DFT results

* AbA/BcB/CaC/AcA/CbC-stacked 5-layer WS2, stacking written from the bottom layer up, anion sites capitalized: rev-vdW-DF2 (remark: not checked against measurements; this method probably binds layers somewhat too strongly) areal binding energy per interlayer interface 22.63 meV/Å^2
* a-In-Zn-O (cation ratio In:Zn = 5:1), In atom (bonded to 6 O; to 7 O without the defect; 2.93 Å from the defect) at interstitial H (charge -1; as a hydroxyl; nearest metals Zn at 2.4 Å, In at 2.6 Å, In at 2.6 Å, In at 2.7 Å and In at 2.9 Å): DFT-r2SCAN (remark: not checked against measurements; a learned potential made the glass; metals trap two of the electrons, and in HSE06 such forms are almost never as stable as charge +1; includes a lasting rearrangement of the glass; without the cell's charged background, about 0.2 eV higher per unit of positive charge; with the core hole its sign may differ) In 1s binding energy shift in the initial-state approximation, relative to the In mean in the pristine film -0.10 eV, defect-induced initial-state shift in the In 1s binding energy of the same atom -0.35 eV